Calculated properties

## O vacancy with added Cl near the amorphous HfO2/amorphous SiO2 interface, 2.7 Å into the amorphous HfO2 from interface 1
TASK results
remark: one site in one model; shallow levels aren't counted
stable charge with the Fermi level at the VBM of amorphous HfO2: 1 e
stable charge with the Fermi level at the CBM of amorphous HfO2: -3 e

## interstitial oxygen near the interface between amorphous HfO2 and the underlying amorphous Al2O3, 0.9 Å into the amorphous Al2O3 from interface 2, bonded to 2 O at charge +2, bonded to 2 Al + 2 Hf at charge -2
r2SCAN results
remark: one site in one model; shallow levels aren't counted; the defect moves or rebonds away from this site
stable charge with the Fermi level at the VBM of amorphous HfO2: 0.00 e
stable charge with the Fermi level at the CBM of amorphous HfO2: -2 e